Formula; System; Theory; Remark; Standard deviation of the whole ESR pattern from In, Ga and H hyperfine splittings [mT]; Standard deviation of the whole ESR pattern from In, Ga and H hyperfine splittings (without the nucleus that adds most) [mT]; Participation ratio of the spin (as a share of a cell of about 170 atoms)
low-density a-InGaZnO4 model with ρ = 5.24 g·cm⁻³; "O vacancy with one H 2.5 Å away (charge 0; as H on metal; the missing O was bonded to 1 In, 1 Ga and 1 Zn; the metals nearest to the vacant site are In at 2.0 Å, Zn at 2.2 Å, In at 2.6 Å, Ga at 3.1 Å and Zn at 3.1 Å)"; LAK on r2SCAN geometries; "not checked against measurements; a learned potential made the glass; this form is never the stable one in HSE06"; 442.2; 6.1; 0.031